Relaxed structures from a DFT study of Rh(CH2CHCH2)(CO)2 adsorbed on Rh(111) precovered with 7.9 CO per nm²

They can include metastable forms and reference structures, such as a clean host or a free molecule. Learned potentials proposed many of the starting structures, and made any amorphous part.

A slab (C13H5O10Rh65), relaxed in rev-vdW-DF2 with the first 32 atoms held:
93
Lattice="10.7803 0 0 -5.3901 9.336 0 0 0 27.5" pbc="T T F"
Rh 0 1.556 6
Rh 2.695 1.556 6
Rh 5.39 1.556 6
Rh 8.085 1.556 6
Rh -1.347 3.89 6
Rh 1.347 3.89 6
Rh 4.043 3.89 6
Rh 6.738 3.89 6
Rh -2.695 6.224 6
Rh 0 6.224 6
Rh 2.695 6.224 6
Rh 5.39 6.224 6
Rh -4.043 8.558 6
Rh -1.348 8.558 6
Rh 1.348 8.558 6
Rh 4.043 8.558 6
Rh 1.347 0.778 8.2
Rh 4.043 0.778 8.2
Rh 6.738 0.778 8.2
Rh 9.433 0.778 8.2
Rh 0 3.112 8.2
Rh 2.695 3.112 8.2
Rh 5.39 3.112 8.2
Rh 8.085 3.112 8.2
Rh -1.347 5.446 8.2
Rh 1.347 5.446 8.2
Rh 4.043 5.446 8.2
Rh 6.738 5.446 8.2
Rh -2.695 7.78 8.2
Rh 0 7.78 8.2
Rh 2.695 7.78 8.2
Rh 5.39 7.78 8.2
Rh 2.694 0.003 10.363
Rh -1.345 2.335 10.36
Rh 1.341 2.338 10.355
Rh 4.035 2.341 10.36
Rh 6.728 2.334 10.366
Rh -2.704 4.686 10.39
Rh -0.001 4.67 10.367
Rh 2.68 4.661 10.383
Rh 5.384 4.67 10.362
Rh -4.035 7.008 10.385
Rh -1.336 6.998 10.385
Rh 1.339 7.002 10.37
Rh 4.034 7.001 10.352
Rh -5.38 9.328 10.375
Rh -0.01 9.334 10.369
Rh 2.691 9.328 10.36
Rh 0.009 1.528 12.565
Rh 2.656 1.566 12.566
Rh 8.092 1.566 12.624
Rh -1.398 3.893 12.639
Rh 6.744 3.879 12.583
Rh 2.699 6.211 12.621
Rh 5.355 6.239 12.563
Rh -1.394 8.555 12.568
Rh 4.027 8.589 12.582
Rh 5.329 1.589 12.663
Rh 1.303 3.867 12.683
Rh 4.059 3.919 12.709
Rh -2.755 6.235 12.725
Rh -0.014 6.195 12.684
Rh -4.089 8.556 12.72
Rh 1.325 8.561 12.688
C 5.261 0.025 13.97
C 1.378 2.249 13.994
C 8.277 0.134 14.06
C 8.193 2.977 14.083
C -0.18 4.646 14.084
C 4.004 5.566 14.079
C 1.413 6.924 14.071
C 4.812 2.797 14.207
C -3.273 6.074 14.631
C -4.474 8.438 14.652
Rh -2.529 7.916 14.942
O 8.266 0.086 15.234
O 1.378 2.163 15.178
O 4.09 5.661 15.25
O 1.42 6.928 15.249
O -0.25 9.27 15.159
O 8.124 2.981 15.256
O -0.164 4.617 15.265
O 4.836 2.8 15.377
O 6.958 5.368 15.395
O 5.448 8.507 15.45
H 3.593 0.377 16.741
C -1.585 7.017 16.742
H -0.597 7.476 16.663
H -1.611 5.929 16.806
C -2.725 9.144 16.816
H 1.746 0.382 16.927
C -2.704 7.775 17.139
H -3.625 7.272 17.444

A slab (C13H5O10Rh65), relaxed in rev-vdW-DF2 with the first 32 atoms held:
93
Lattice="10.7803 0 0 -5.3901 9.336 0 0 0 27.5" pbc="T T F"
Rh 0 1.556 6
Rh 2.695 1.556 6
Rh 5.39 1.556 6
Rh 8.085 1.556 6
Rh -1.347 3.89 6
Rh 1.347 3.89 6
Rh 4.043 3.89 6
Rh 6.738 3.89 6
Rh -2.695 6.224 6
Rh 0 6.224 6
Rh 2.695 6.224 6
Rh 5.39 6.224 6
Rh -4.043 8.558 6
Rh -1.348 8.558 6
Rh 1.348 8.558 6
Rh 4.043 8.558 6
Rh 1.347 0.778 8.2
Rh 4.043 0.778 8.2
Rh 6.738 0.778 8.2
Rh 9.433 0.778 8.2
Rh 0 3.112 8.2
Rh 2.695 3.112 8.2
Rh 5.39 3.112 8.2
Rh 8.085 3.112 8.2
Rh -1.347 5.446 8.2
Rh 1.347 5.446 8.2
Rh 4.043 5.446 8.2
Rh 6.738 5.446 8.2
Rh -2.695 7.78 8.2
Rh 0 7.78 8.2
Rh 2.695 7.78 8.2
Rh 5.39 7.78 8.2
Rh 0.01 -0.001 10.38
Rh 2.69 0.005 10.375
Rh 5.371 0.001 10.357
Rh 8.086 0.007 10.363
Rh 1.343 2.332 10.359
Rh 4.035 2.333 10.367
Rh 6.726 2.332 10.373
Rh 9.429 2.334 10.384
Rh -0.006 4.67 10.366
Rh 2.692 4.66 10.383
Rh 5.39 4.667 10.355
Rh 8.081 4.672 10.389
Rh -4.038 7.01 10.386
Rh -1.352 7.005 10.366
Rh 1.333 6.996 10.369
Rh 4.034 7.007 10.358
Rh 6.735 3.884 12.509
Rh -0.022 1.544 12.576
Rh 2.656 1.564 12.588
Rh -0.021 6.191 12.585
Rh 5.359 6.21 12.56
Rh -1.373 8.531 12.582
Rh 1.333 8.559 12.596
Rh 4.002 8.566 12.581
Rh 5.348 1.55 12.691
Rh 8.075 1.575 12.677
Rh -1.391 3.894 12.68
Rh 1.319 3.899 12.651
Rh 4.081 3.885 12.711
Rh -2.734 6.207 12.69
Rh 2.682 6.212 12.743
Rh -4.09 8.554 12.689
C 1.373 2.318 13.993
C -0.019 9.189 13.983
C 1.241 5.415 14.078
C 4.208 5.45 14.098
C 2.662 7.963 14.066
C 4.548 2.614 14.206
C 7.848 1.597 14.512
C -1.23 3.83 14.513
C -3.271 5.937 14.58
C -4.523 8.492 14.613
Rh -2.633 7.801 14.91
O 1.349 2.227 15.177
O 2.688 8.001 15.242
O -0.074 9.111 15.174
O 7.062 5.11 15.296
O 1.149 5.482 15.255
O 4.267 5.53 15.272
O 4.473 2.564 15.375
O 5.404 8.707 15.393
O 7.687 1.607 15.651
O -1.111 3.771 15.656
H 3.627 0.298 16.592
H -0.63 7.37 16.562
C -1.625 6.939 16.693
C -2.704 9.098 16.731
H -1.674 5.858 16.818
H 1.794 0.37 16.869
C -2.706 7.743 17.11
H -3.621 7.279 17.488

A slab (C13H5O10Rh65), relaxed in rev-vdW-DF2 with the first 32 atoms held:
93
Lattice="10.7803 0 0 -5.3901 9.336 0 0 0 27.5" pbc="T T F"
Rh 0 1.556 6
Rh 2.695 1.556 6
Rh 5.39 1.556 6
Rh 8.085 1.556 6
Rh -1.347 3.89 6
Rh 1.347 3.89 6
Rh 4.043 3.89 6
Rh 6.738 3.89 6
Rh -2.695 6.224 6
Rh 0 6.224 6
Rh 2.695 6.224 6
Rh 5.39 6.224 6
Rh -4.043 8.558 6
Rh -1.348 8.558 6
Rh 1.348 8.558 6
Rh 4.043 8.558 6
Rh 1.347 0.778 8.2
Rh 4.043 0.778 8.2
Rh 6.738 0.778 8.2
Rh 9.433 0.778 8.2
Rh 0 3.112 8.2
Rh 2.695 3.112 8.2
Rh 5.39 3.112 8.2
Rh 8.085 3.112 8.2
Rh -1.347 5.446 8.2
Rh 1.347 5.446 8.2
Rh 4.043 5.446 8.2
Rh 6.738 5.446 8.2
Rh -2.695 7.78 8.2
Rh 0 7.78 8.2
Rh 2.695 7.78 8.2
Rh 5.39 7.78 8.2
Rh 1.347 6.992 10.344
Rh 2.686 0.011 10.379
Rh 8.08 0 10.368
Rh -1.341 2.326 10.362
Rh 1.35 2.337 10.364
Rh 4.029 2.34 10.359
Rh 6.726 2.336 10.364
Rh -2.698 4.672 10.375
Rh -0.008 4.679 10.365
Rh 2.693 4.672 10.371
Rh 5.386 4.679 10.361
Rh -4.042 7.01 10.401
Rh -1.357 7.008 10.397
Rh 4.045 6.998 10.36
Rh -0.008 9.335 10.379
Rh 5.39 9.33 10.385
Rh 2.681 1.566 12.506
Rh -0.007 1.509 12.579
Rh 5.368 1.526 12.595
Rh -1.359 3.877 12.635
Rh 6.724 3.887 12.636
Rh 0 6.226 12.574
Rh 5.391 6.217 12.581
Rh 2.684 6.274 12.567
Rh 1.305 8.553 12.581
Rh 8.074 1.564 12.716
Rh 1.343 3.881 12.668
Rh 4.029 3.875 12.671
Rh -2.7 6.24 12.665
Rh -1.345 8.548 12.734
Rh 4.031 8.541 12.703
Rh -4.054 8.552 12.759
C 6.633 0.723 14.02
C -0.036 4.62 14.035
C 5.412 4.611 14.045
C 9.596 0.759 14.075
C 8.066 3.193 14.101
C 2.682 3.984 14.159
C 3.119 7.39 14.155
C -2.7 6.043 14.504
C -4.221 8.388 14.72
C -1.129 8.364 14.688
Rh 2.73 0.363 14.839
O 6.633 0.683 15.203
O -0.052 4.748 15.21
O 5.424 4.745 15.219
O 9.606 0.833 15.253
O 8.055 3.187 15.278
O 2.685 4.075 15.332
O 3.015 7.364 15.321
O -0.514 7.798 15.511
O -2.694 5.921 15.645
O 5.973 7.831 15.568
H 1.481 2.303 16.096
H 3.989 2.307 16.076
C 1.538 1.279 16.474
C 3.943 1.281 16.453
H 0.595 0.804 16.734
H 4.893 0.809 16.697
C 2.746 0.791 17.006
H -2.639 9.227 17.627

A slab (C13H5O10Rh65), relaxed in rev-vdW-DF2 with the first 32 atoms held:
93
Lattice="10.7803 0 0 -5.3901 9.336 0 0 0 27.5" pbc="T T F"
Rh 0 1.556 6
Rh 2.695 1.556 6
Rh 5.39 1.556 6
Rh 8.085 1.556 6
Rh -1.347 3.89 6
Rh 1.347 3.89 6
Rh 4.043 3.89 6
Rh 6.738 3.89 6
Rh -2.695 6.224 6
Rh 0 6.224 6
Rh 2.695 6.224 6
Rh 5.39 6.224 6
Rh -4.043 8.558 6
Rh -1.348 8.558 6
Rh 1.348 8.558 6
Rh 4.043 8.558 6
Rh 1.347 0.778 8.2
Rh 4.043 0.778 8.2
Rh 6.738 0.778 8.2
Rh 9.433 0.778 8.2
Rh 0 3.112 8.2
Rh 2.695 3.112 8.2
Rh 5.39 3.112 8.2
Rh 8.085 3.112 8.2
Rh -1.347 5.446 8.2
Rh 1.347 5.446 8.2
Rh 4.043 5.446 8.2
Rh 6.738 5.446 8.2
Rh -2.695 7.78 8.2
Rh 0 7.78 8.2
Rh 2.695 7.78 8.2
Rh 5.39 7.78 8.2
Rh 5.385 -0.001 10.371
Rh -1.351 2.345 10.356
Rh 1.351 2.341 10.357
Rh 4.036 2.339 10.37
Rh 6.733 2.346 10.36
Rh -2.696 4.684 10.397
Rh -0.001 4.671 10.365
Rh 2.686 4.671 10.363
Rh 5.392 4.674 10.371
Rh -1.357 6.999 10.37
Rh 1.344 6.998 10.378
Rh 4.036 7.002 10.369
Rh 6.735 6.999 10.41
Rh -2.693 9.333 10.363
Rh 2.695 9.334 10.364
Rh 5.397 9.323 10.373
Rh -1.344 8.577 12.512
Rh 4.045 8.584 12.523
Rh -0.007 1.531 12.566
Rh 2.681 1.533 12.59
Rh 8.121 1.571 12.59
Rh 4.053 3.889 12.621
Rh 6.707 3.902 12.573
Rh -0.046 6.23 12.578
Rh 5.391 1.552 12.699
Rh -1.377 3.89 12.684
Rh 1.343 3.898 12.687
Rh -2.704 6.237 12.747
Rh 2.688 6.247 12.667
Rh 5.381 6.253 12.674
Rh -4.05 8.574 12.707
Rh 1.349 8.573 12.72
C 1.318 2.219 13.98
C -0.129 4.807 14.048
C 5.303 3.122 14.075
C 2.76 4.63 14.074
C 6.212 0.495 14.199
C 8.799 2.579 14.158
C 2.204 7.463 14.189
C 5.126 6.196 14.504
C -2.83 6.017 14.709
C -4.363 8.666 14.66
Rh -2.445 8.02 14.829
O 1.269 2.196 15.164
O 5.403 3.216 15.246
O -0.07 4.879 15.226
O 8.837 2.489 15.324
O 2.76 4.594 15.251
O 6.271 0.555 15.371
O 2.287 7.474 15.359
O 5.599 8.917 15.463
O 7.74 5.242 15.562
O 4.982 6.156 15.643
H 4.018 0.741 16.054
H -0.148 7.905 16.098
C 3.144 0.203 16.435
C -1.067 7.448 16.475
H 2.267 0.803 16.666
H -1.012 6.393 16.736
C -2.089 8.26 16.999
H -2.879 7.828 17.62

A slab (C13H5O10Rh65, net moment 0.4 μB), relaxed in rev-vdW-DF2 with the first 32 atoms held:
93
Lattice="10.7803 0 0 -5.3901 9.336 0 0 0 27.5" pbc="T T F"
Rh 0 1.556 6
Rh 2.695 1.556 6
Rh 5.39 1.556 6
Rh 8.085 1.556 6
Rh -1.347 3.89 6
Rh 1.347 3.89 6
Rh 4.043 3.89 6
Rh 6.738 3.89 6
Rh -2.695 6.224 6
Rh 0 6.224 6
Rh 2.695 6.224 6
Rh 5.39 6.224 6
Rh -4.043 8.558 6
Rh -1.348 8.558 6
Rh 1.348 8.558 6
Rh 4.043 8.558 6
Rh 1.347 0.778 8.2
Rh 4.043 0.778 8.2
Rh 6.738 0.778 8.2
Rh 9.433 0.778 8.2
Rh 0 3.112 8.2
Rh 2.695 3.112 8.2
Rh 5.39 3.112 8.2
Rh 8.085 3.112 8.2
Rh -1.347 5.446 8.2
Rh 1.347 5.446 8.2
Rh 4.043 5.446 8.2
Rh 6.738 5.446 8.2
Rh -2.695 7.78 8.2
Rh 0 7.78 8.2
Rh 2.695 7.78 8.2
Rh 5.39 7.78 8.2
Rh 2.69 0.008 10.365
Rh 5.385 0.004 10.378
Rh 8.078 0.009 10.362
Rh 10.776 0.004 10.376
Rh -1.346 2.333 10.366
Rh 1.345 2.331 10.367
Rh 4.044 2.331 10.366
Rh 6.734 2.33 10.365
Rh -0.005 4.671 10.379
Rh 2.688 4.675 10.363
Rh 5.385 4.667 10.372
Rh 8.079 4.675 10.363
Rh -1.345 7.001 10.366
Rh 1.343 6.999 10.364
Rh 4.043 7.001 10.361
Rh 6.735 6.999 10.363
Rh 2.686 1.522 12.584
Rh 8.077 1.523 12.583
Rh -0.011 1.606 12.573
Rh 5.378 1.604 12.577
Rh -2.703 6.191 12.58
Rh 2.685 6.192 12.577
Rh -0.011 6.272 12.575
Rh 5.378 6.266 12.558
Rh -1.357 3.89 12.669
Rh 1.339 3.888 12.671
Rh 4.034 3.889 12.668
Rh 6.727 3.885 12.66
Rh -4.054 8.555 12.671
Rh -1.354 8.556 12.671
Rh 1.339 8.554 12.661
Rh 4.037 8.558 12.662
C 8.084 0.03 14.047
C 5.396 7.755 14.041
C 2.688 0.024 14.057
C -0.01 3.1 14.079
C 5.381 3.099 14.079
C -2.709 4.7 14.054
C 2.692 4.709 14.055
C 0 7.767 14.081
O 2.691 0.146 15.235
O 8.089 0.138 15.228
O -2.721 4.823 15.23
O 2.7 4.846 15.231
O 5.358 7.535 15.212
O -0.02 2.971 15.252
O 5.381 2.99 15.255
O 0.008 7.648 15.255
H 3.217 7.244 16.724
H 4.655 5.459 17.645
O -2.362 6.912 17.686
C -3.403 7.39 17.7
C 3.62 7.357 17.735
C 0.854 0.682 17.789
Rh 5.652 8.207 17.811
H 8.385 0.088 17.859
O 1.225 1.765 17.851
C 4.496 6.368 18.226
C 3.552 8.624 18.345
H 4.691 6.29 19.301
H 3.69 8.719 19.428
